DFT results

compound  case  functional  remark  result
low-density amorphous InGaZnO4 (5.24 g/cm³)  O atom (bonded to 1 Ga and 2 Zn; 3.89 Å from the defect) at an O vacancy (charge 0; the missing O was bonded to 1 In and 3 Zn; nearest metals Zn at 1.8 Å, In at 1.9 Å, Zn at 2.3 Å and Zn at 2.7 Å)  HSE06 on r2SCAN geometries  such values missed their lab check; a learned potential made the glass  quadrupole coupling C_Q of ¹⁷O 4.70 MHz
amorphous SiO2 with 4.1×10¹⁴ OH/cm²  reaction O-H* + HfCl4 → O-HfCl3* + HCl at a full inhibitor layer of (3-aminopropyl)triethoxysilane (bound by APTES + H* → SiC7H18NO2* + C2H6O; 1.4 per nm²), surface cell area 1.45 nm², p = 10 Pa  transition-state theory on r2SCAN+rVV10  not checked against measurements; from a constrained structure, not a true saddle; one patch of a glass that a learned potential made; the products lie above the transition state; the slab has a lower form; with estimated vibrations  log10 of the net rate per site in s⁻¹, ignoring competing reactions (150 °C) 4.2; log10 of the net rate per site in s⁻¹, ignoring competing reactions (250 °C) 4.1; log10 of the net rate per site in s⁻¹, ignoring competing reactions (350 °C) 4.1